Computed values

Calculations on orthorhombic IrRh5Co4 (#65) with PET-OMat-S (machine-learned potential) (remark: not the ground state) yield a ΔEf of 0.1 eV/atom. Calculations on cubic TiAg2In (#216) with RPA@r2SCAN yield a ΔEf of 0.0 eV/atom. Calculations on Ti2MoAlC2 (P63mc) with PET-OMat-S (machine-learned potential) yield a ΔEf of -0.7 eV/atom. With optB88-vdW, we obtain for monoclinic NbOClBr2 (#5) a ΔEf of -2.0 eV/atom. With r²SCAN, we obtain for monoclinic AlInNb2O8 (#3) a ΔEf of -2.8 eV/atom. With TM, we obtain for orthorhombic Ga3BP3Sb (#38) a ΔEf of -0.2 eV/atom. With PBEsol, we obtain for trigonal Ba3SrTa2S9 (#164) a ΔEf of -1.6 eV/atom. With PET-MAD-S 1.6 (machine-learned potential), we obtain for trigonal CTiV (#164) (4:4 superlattice) a ΔEf of -0.7 eV/atom. With MACE-MPA-0+D3(BJ) (machine-learned potential), we obtain for CaSiGeO5 (C2/c) a ΔEf of -2.8 eV/atom. Calculations on tetragonal Cd3Pt4Hg (#139) with PET-OMAD-S (machine-learned potential) yield a ΔEf of -0.3 eV/atom. Calculations on tetragonal LuZrGe (#129) with PET-OMAD-S (machine-learned potential) yield a ΔEf of -0.7 eV/atom. Calculations on trigonal NaInS2 (#156) with HSE06 yield a ΔEf of -0.9 eV/atom. With HSE06, we obtain for W2N (P63/mmc) a ΔEf of -0.2 eV/atom. Experiment gives W2N (face-centred cubic, Fm-3m) a formation enthalpy of -17.2 kcal/mol, or -0.249 eV/atom. Calculations on Y2Br4ICl (Cm) with MACE-MPA-0+D3(BJ) (machine-learned potential) yield a ΔEf of -2.2 eV/atom. Calculations on Al4GeSiO10 (Amm2) with r2SCAN+D3(BJ) (remark: doubtful: it includes the strain energy of another functional's geometry) yield a ΔEf of -2.9 eV/atom. With PBEsol, we obtain for cubic NbRuP (#216) a ΔEf of -0.6 eV/atom. Calculations on YAlO2S (P4mm) with LDA yield a ΔEf of -3.1 eV/atom. With LDA, we obtain for tetragonal HgCd2S2Se (#119) a ΔEf of -0.5 eV/atom. With r2SCAN+rVV10+SOC, we obtain for trigonal SrCaNBr (#164) a ΔEf of -1.7 eV/atom. With PBEsol, we obtain for monoclinic Na2AcYTeS3 (#6) a ΔEf of -1.7 eV/atom. With SOGGA, we obtain for rhombohedral In3BP3As (#160) a ΔEf of 0.1 eV/atom. With PBEsol, we obtain for orthorhombic KNa2CaH5 (#71) a ΔEf of -0.3 eV/atom. Calculations on tetragonal BaCaAgAu2 (#119) with LDA+SOC (remark: doubtful: it includes the strain energy of another functional's geometry) yield a ΔEf of -0.6 eV/atom. Calculations on monoclinic InGaSe2 (#15) with LDA (remark: doubtful) yield a ΔEf of -0.5 eV/atom. Calculations on orthorhombic Mg5SeS2Te2 (#44) with r²SCAN yield a ΔEf of -1.4 eV/atom. With HSE06, we obtain for rhombohedral Ti3Si4C7 (#160) a ΔEf of -0.2 eV/atom. Calculations on Cs4TlBr5 (I4) with HSE06 yield a ΔEf of -1.8 eV/atom. Calculations on tetragonal Nb3Te2 (#139) with HSE06+D3(BJ) yield a ΔEf of -0.5 eV/atom. Calculations on rhombohedral SrCO3 (strontium carbonate) (#160) with LDA (remark: doubtful: it includes the strain energy of another functional's geometry) yield a ΔEf of -2.6 eV/atom. Experiment gives SrCO3 (Pnma) a formation enthalpy of -1220.1 kJ/mol, or -2.5291 eV/atom (298 K). With optB88-vdW, we obtain for rhombohedral CoPt2NiSi2 (#160) a ΔEf of -0.4 eV/atom. With r²SCAN, we obtain for orthorhombic HfZrPd2 (#47) a ΔEf of -0.6 eV/atom. With rVV10, we obtain for trigonal Ge2S3Te (#156) a ΔEf of -0.2 eV/atom.